{"formula": "2H-WS2 (P63/mmc) with a substitutional Br_S density of 5.7×10²⁰ cm⁻³ (1.56% of the S sublattice)", "case": "layered crystal in bulk form, neutral dopant superlattice, r2SCAN+rVV10 cell parameters of the undoped host, SOC excluded", "xc": "r²SCAN on r²SCAN+rVV10 geometries", "remark": "not checked against measurements", "share of the conduction band edge on Br [%]": 2.9, "spin splitting of the conduction band edge (minority minus majority) [eV]": 0.011}